Calculations on the reaction O-H* + SiMe3(NMe2) → O-SiMe3* + HNMe2 (SiMe3(NMe2) = (dimethylamino)trimethylsilane) on amorphous TiO2 surface with an OH density of 4.1 nm⁻² (1.46 nm² supercell, gas pressure 10 Pa) with transition-state theory on HSE06-D3(BJ)//r2SCAN+rVV10 (remark: r2SCAN+rVV10 missed its lab check on sticking probabilities; one patch of a glass that a learned potential made) yield a log10 of the site-normalized net reaction rate in s⁻¹ at 150 °C, with competing channels neglected of 4.4, a log10 of the site-normalized net reaction rate in s⁻¹ at 250 °C, with competing channels neglected of 4.2, a log10 of the site-normalized net reaction rate in s⁻¹ at 350 °C, with competing channels neglected of 3.7 and a log10 of the site-normalized net reaction rate in s⁻¹ at 450 °C, with competing channels neglected of 3.0.
Calculations on an O atom (neighbours Ga at 1.86 Å (which has 5 O), Ga at 1.94 Å (5 O), Zn at 1.99 Å (5 O), Zn at 2.16 Å (5 O); 2.51 Å from the defect) at interstitial H (charge 0; as H on metal; nearest metals Zn at 1.7 Å, Zn at 2.4 Å, Ga at 2.6 Å, Zn at 2.9 Å and Ga at 3.0 Å) in amorphous oxide of Ga and Zn in the atomic ratio 1:1 with HSE06 on r2SCAN geometries (remark: a learned potential made the glass; this form is never the stable one in HSE06) yield a s-channel spin population in the atom's projector augmented-wave sphere of 0.005 electrons and an atomic p spin population (PAW sphere) of 0.081 electrons.